First-principles data

Cd2TeSe in Cm by r2SCAN => shortest distance from Cd to its first shell of neighbours 2.662 Å, longest distance from Cd to its first shell of neighbours 2.832 Å
FeNi5 in P-3m1, at 6 GPa by PBEsol => magnetic moment 1.0 μB/atom